First-principles data

[r2SCAN+rVV10] clean (111) facet of Cu, HfI4 adsorbed on a full inhibitor layer of acetic acid (bound by AcOH → C2H3O2* + ½ H2; 6.7 per nm²), less one molecule per cell,, cell footprint 1.48 nm²: minimum interatomic distance between I of the adsorbed molecule and O of the inhibitor layer = 3.20 angstrom, z(Hf, precursor) − z(top heavy atom, undisturbed layer) = 2.4 angstrom, Q_Bader(adsorbate) = 0.06 e